Calculated properties

Formula & System & Theory & Remark & Result \\
\hline
gas-phase reaction Hf(NCO)(NMe2)3 → Hf(NMe2)3 + NCO & - & a collision-limit estimate on r2SCAN-D4//PBE0-D3(BJ) & not checked against measurements & log₁₀ of the upper-bound high-pressure-limit rate coefficient in s⁻¹ at 200 °C -40.2; log₁₀ of the upper-bound high-pressure-limit rate coefficient in s⁻¹ at 300 °C -29.9; log₁₀ of the upper-bound high-pressure-limit rate coefficient in s⁻¹ at 400 °C -22.7 \\
amorphous In-Zn oxide (In:Zn = 1:1) & O atom (bonded to 1 In and 3 Zn; 3.67 Å from the defect) at interstitial H (charge -1; as a hydroxyl; nearest metals In at 2.3 Å, In at 2.7 Å, Zn at 2.8 Å, In at 2.8 Å and Zn at 3.0 Å) & r²SCAN & not checked against measurements; a learned potential made the glass; it may ionize in a larger cell; metals trap two of the electrons, and in HSE06 such forms are almost never as stable as charge +1; includes a lasting rearrangement of the glass; without the cell's charged background, about 0.2 eV higher per unit of positive charge; with the core hole its sign may differ & initial-state chemical shift of the O 1s binding energy from its mean in the defect-free film -0.08 eV; initial-state O 1s core-level binding energy shift relative to the same atom in the defect-free structure -0.06 eV \\
amorphous In-Ga oxide (In:Ga = 1:2) & In atom (neighbours O at 2.12, 2.15, 2.19, 2.20 and 2.35 Å; H at 1.97 Å; nearest metal Ga at 3.02 Å; 1.97 Å from the defect) at an O vacancy holding two H (charge 0; as two H on metals; the missing O was bonded to 1 In and 2 Ga; nearest metals Ga at 1.9 Å, In at 2.4 Å, In at 3.1 Å, Ga at 3.3 Å and Ga at 3.4 Å) & r2SCAN ΔSCF & not checked against measurements; a learned potential made the glass; includes a lasting rearrangement of the glass & In 3d core-level shift (CLS) from the mean In binding energy in the pristine film -0.49 eV \\
the reaction IrCp(CO)2(g) + 12 H2O(g) → Ir(s) + 7 CO2(g) + 29/2 H2(g) & - & RPBE//rev-vdW-DF2 & this method missed its lab check, putting depositions too far uphill & E_elec(products) − E_elec(reactants) 3.43 eV; ΔG_rxn (200 °C, each gas at 1 bar) -3.12 eV; ΔG_rxn (300 °C, each gas at 1 bar) -3.97 eV; ΔG_rxn (400 °C, each gas at 1 bar) -4.85 eV \\